Simulation summary

compound, symmetry, system, method, remark, E(0/-) - E_VBM [eV], E_CBM - E(0/-) [eV]
SrB₂S₄, "P2₁/c, No. 14", substitutional Li impurity at the Sr site (Li_Sr), DD-RSH-CAM, further charges may be stable, 0.59, 3.90